Calculated properties

Compound  System  Method  Remark  Result
the transition state of the gas-phase reaction Ru(C2H5)Cp(CO)2 + Si(NH2)4 → Ru(C2H5)(NH2)(CO)2 + Si(NH2)3(cyclo[CHCHCHCHCH])  singlet path, step 1 of 2; second reactant: a molecular model of an amino group; surface modeled: silicon nitride  ωB97X-D3(BJ)  another of the model's groups binds in the highest saddle, which may lie too low  Ru–C distance (bond broken in the reaction) 2.44 angstrom; Mayer bond order for the ruthenium–carbon bond that undergoes cleavage in the reaction 0.61; Si–N distance (bond broken in the reaction) 1.90 angstrom; Mayer bond order for the silicon–nitrogen bond that undergoes cleavage in the reaction 0.84; distance between the Ru and N atoms that become bonded in the reaction 2.11 angstrom; Mayer bond order for the ruthenium–nitrogen bond established in the course of the reaction 0.50
gaseous Ru(CO)(tBu-dad)  name: carbonyl(1,4-di-tert-butyl-1,4-diazabutadiene)ruthenium  ωB97X-D3(BJ)  a ground state's spin is unsure  ruthenium–carbon distance (centre to ligand) 1.828 angstrom; ruthenium–nitrogen distance (centre to ligand) 1.913 angstrom; C–Ru–N angle 105 deg; nitrogen–ruthenium–nitrogen angle 81 deg
gas-phase reaction Ru(C2H5)Cp(CO)2 + Si(OH)2(OSiH3)2 → Ru(OSi(OH)(OSiH3)2)Cp(CO)2 + C2H6  second reactant: a molecular model of a geminal silanol; surface modeled: silica  ωB97X-D3(BJ)  -  d(Ru-C) for the reacting bond of reactant 1 2.13 angstrom; first-reactant Mayer bond order for the Ru–C bond that undergoes reaction 0.91; Hirshfeld atomic charge on ruthenium in reactant 1 0.33 e; length of the reacting H–O bond in the second reactant 0.96 angstrom; MBO(H–O) for the reacting bond in the second reactant 0.93
gas-phase reaction Ru(C2H5)Cp(CO)2 + Si(CH3)(OSiH3)3 → Ru(CH3)Cp(CO)2 + Si(OSiH3)3(CH2CH3)  second reactant: a molecular model of a methyl; surface modeled: a low-k organosilicate  ωB97X-D3(BJ)  -  newly formed Ru–C bond distance in product 1 2.12 angstrom; Ru-C Mayer BO (bond formed, product 1) 0.94; partial atomic charge (Hirshfeld) on Ru in product 1 0.33 e; Si-C bond length in the second product (bond formed by the reaction) 1.84 angstrom; Si-C Mayer BO (bond formed, product 2) 1.16; Hirshfeld atomic charge of silicon at the reaction centre in the second product 0.56 e